Computed values

We ran DFT (r2SCAN) on the (10-12) surface of TiNb2C3 (space group P-3m1) and found that its work function is 3.6 eV.